Simulation summary

Hf$_2$Ni$_3$Si$_4$ (hafnium nickel silicide) (Cmce) / DFT-r2SCAN / real part of the relative permittivity at 633 nm: 4.5 / imaginary relative permittivity (2nk) at 633 nm: 18